DFT results

| formula | space group | method | result |
|---|---|---|---|
| Al1 Sr1 Zn11 | C2/m | r2SCAN meta-GGA | interband contribution to ε<sub>2</sub> at 3 eV 12; interband contribution to ε<sub>2</sub> at 5 eV 3.3 |
| Bi1 Cs1 | P2<sub>1</sub>/c | r²SCAN+SOC | spin splitting ΔE<sub>VB</sub> 0.00 meV; valence-band spin-splitting coefficient α 0.00 eV Å; magnitude of the conduction-band spin splitting 0.00 meV; conduction-band spin-splitting coefficient α 0.00 eV Å |
| LaNi2 | P6/mmm | r2SCAN meta-GGA | d<sub>NN</sub>(Ni–Ni) 2.33 Å; nearest-neighbour bond length d(La–Ni) 3.09 Å |
| Sr2FeO4 | I4/mmm | r²SCAN+U | DOS(E<sub>F</sub>) 0.088 per eV per atom |
| Ca1 Ge1 S2 | Pmn2<sub>1</sub> | r2SCAN meta-GGA | formation energy -1.29 eV per atom |
| Cu1 La2 O6 Pt1 | P2<sub>1</sub>/c | r²SCAN+U | ΔE<sub>hull</sub> 0.0 meV per atom; volumetric mass density 8.31 g/cm³; formation enthalpy with spin-orbit coupling -2.356 eV per atom |
| PrBi | Fm-3m | r²SCAN+rVV10 | bulk modulus 56 GPa |
| Li7 Sn2 | Cmmm | r2SCAN meta-GGA | 5s-projected electron count per Sn site in the occupied bands 1.5; occupied Sn 5s band centre relative to E<sub>F</sub> -7.21 eV; 5p-projected electron count per Sn site in the occupied bands 4.1; occupied Sn 5p band centre relative to E<sub>F</sub> -1.80 eV |
| Fe1 Ga1 Ni1 O4 | P4<sub>1</sub>22 | r²SCAN+U | zz component of the Ga electric-field-gradient tensor in its principal axis system 1.36 ×10²¹ V/m²; Ga quadrupolar asymmetry parameter η<sub>Q</sub> 0.89; magnitude of the Ga quadrupole coupling constant 5.61 MHz; highest nuclear quadrupole resonance frequency of gallium 3.15 MHz |
| La2Rh3Al9 | Cmcm | r2SCAN meta-GGA | Bader volume averaged over La sites 21.3 Å^3; Bader volume averaged over Rh sites 32.3 Å^3; Bader volume averaged over Al sites 11.7 Å^3 |
| Au1 In2 Te1 | Pmn2<sub>1</sub> | r²SCAN+rVV10 | zz component of the Te electric-field-gradient tensor in its principal axis system -8.80 ×10²¹ V/m²; Te quadrupolar asymmetry parameter η<sub>Q</sub> 0.84 |
| Nb1 Pt3 Ta2 | Pmma | r2SCAN meta-GGA | N(E<sub>F</sub>) including spin-orbit coupling 0.47 per eV per atom; E<sub>coh</sub> (SOC) 6.83 eV per atom |